Simulation summary

We ran HISS+SOC on a (010)-oriented film of Li2PbO3 (roughly 14 angstroms thick) and found that its calculated VBM–CBM gap is 3.13 eV.

We ran PBEsol on a neutral Sr vacancy (8-fold site) in Sr2As in I4/mmm, no. 139 (simulation box of 30 atoms) (remark: doubtful) and found that its total magnetization of the cell is 0.177 μ_B and its largest on-site spin moment is 0.007 μ_B.

We ran AM05 on Sr2Sb2O7 in Cmcm, no. 63 (remark: doubtful: it includes the strain energy of another functional's geometry) and found that its formation energy per atom is -1.91 eV/atom.

We ran optB88-vdW on the (110) surface of Pd8Au2Te in C2/m, no. 12 (7.8-Å-thick slab) and found that its work function φ is 5.20 eV.

When a Te atom occupying a Zn lattice site in chalcopyrite ZnSnAs2 (1 out of 8) is calculated with PBEsol (remark: doubtful), the substitutional energy is 2.88 eV.

We ran r2SCAN on P substituting for Te (4-fold site) in Zr4BTe4 in C2/m (1 in 12) and found that its a-axis length is 13.61 angstrom, its b-axis lattice constant is 3.811 angstrom, its c is 9.932 angstrom, its average bond length at the dopant site (4 nearest neighbors) is 2.703 angstrom and its relative change in volume per atom is -1.691 %.

We ran r2SCAN on the (100) surface of ZrPt2Si2 in P4/nmm, no. 129 (5.8-Å-thick slab) and found that its work function φ is 4.73 eV.

When a Sn atom occupying a Ca lattice site in scheelite-type CaWO4 (with 25% tin) is calculated with HSE06, the a-axis length is 5.309 angstrom, the c is 11.52 angstrom, the average bond length at the dopant site (8 nearest neighbors) is 2.547 angstrom and the relative change in volume per atom is 2.829 %.

When a Pb atom occupying a Cr lattice site in CrAsO4 in Pnma, no. 62 (1 out of 8) is calculated with HSE06, the calculated occupied-unoccupied gap is 1.228 eV, the total magnetization of the cell is 20 μ_B and the largest on-site spin moment is 2.605 μ_B.

We ran PBEsol on Fe3Co5Pd2 in P3m1 and found that its a-axis length is 2.564 angstrom and its c is 20.51 angstrom.

When Y2Sc2CSb2 in I4/mmm, no. 139 is calculated with PET-MAD-S 1.6 (machine-learned potential), the formation energy per atom is -1.14 eV/atom.

We ran HISS on the (10-10) surface of CoIn8 in P-62m, no. 189 (20.2-Å-thick slab) (remark: doubtful: it includes the strain energy of another functional's geometry) and found that its surface formation energy is 0.53 J/m2.

When a neutral Ru-on-Ge antisite (8-fold site) in Ru3PtNi3Ge4 in P3m1 (33-atom cell, from the pure elements) is calculated with HSE06 (remark: doubtful: it includes the strain energy of another functional's geometry), the formation enthalpy is 2.17 eV.

We ran HSE06 on a neutral Se vacancy (6-fold site) in a sheet of Sb3Se4 (28-atom host supercell, Sb-rich regime) (remark: doubtful: it includes the strain energy of another functional's geometry) and found that its formation enthalpy is -1.42 eV.

When Ta substituting for Mo (next to 6 S) in Mo3ReS6Se2 in Imm2 (1 in 6) is calculated with v2-sregTM, the near-Fermi-level density of states (DOS, window half-width ≈ 0.4 eV) is 0.161 states/eV per atom.

We ran r2SCAN on a Bi atom occupying a Te lattice site (next to 3 Ir) in RhIr2Te6 in C2/m, no. 12 (with 4.17% bismuth) and found that its a-axis length is 20.05 angstrom, its b-axis lattice constant is 4.035 angstrom, its c is 5.410 angstrom, its average bond length at the dopant site (3 nearest neighbors) is 2.802 angstrom and its relative change in volume per atom is 0.298 %.

We ran MACE-MPA-0+D3(BJ) (machine-learned potential) on an Ag atom occupying a Hg lattice site (site 2 of 3) in ordered Hg0.6Zn0.4Se in Cm, no. 8 (1 out of 9) and found that its substitutional energy is 0.36 eV.

When Hf4Zr2VSb2 in Amm2, no. 38 is calculated with LDA (remark: doubtful: it includes the strain energy of another functional's geometry), the mixing energy relative to Zr6VSb2 and Hf6VSb2 in the P-62m structure is 22.54 meV/atom.

When the (11-20) surface of KNCO in R3m, no. 160 (8.3-Å-thick slab) is calculated with BLYP, the ionisation energy is 5.37 eV.

We ran r2SCAN on Ba2SrCaO4 in P2/m and found that its calculated largest gap near E_F is 2.775 eV and its calculated occupied-unoccupied gap is 2.775 eV.

We ran DD-RSH-CAM on a neutral In vacancy (site 2 of 2) in ordered In0.6Ga0.4P in C2, no. 5 (simulation box of 30 atoms) (remark: doubtful: the moment doesn't fit the electron count, so bands are partly filled on this k-mesh) and found that its calculated largest gap near E_F is 0.895 eV, its calculated occupied-unoccupied gap is 0.000 eV, its total magnetization of the cell is 2.75 μ_B and its largest on-site spin moment is 0.421 μ_B.

We ran HSE06 on the (101) surface of IrIn2 in I4/mcm, no. 140 (10.7-Å-thick slab) and found that its near-Fermi-level density of states (DOS, window half-width ≈ 0.2 eV) is 0.261 states/eV per atom.

When the (11-20) surface of BaSr2Cu in R-3m, no. 166 (4.3-Å-thick slab) is calculated with r2SCAN, the work function φ is 2.49 eV.

When the (10-10) surface of RhGe4 in P3121, no. 152 (3.6-Å-thick slab) is calculated with HISS, the calculated VBM–CBM gap is 0.00 eV. When bulk RhGe4 (hexagonal, P3121) is measured, the band gap is 0 eV (a metal, no gap).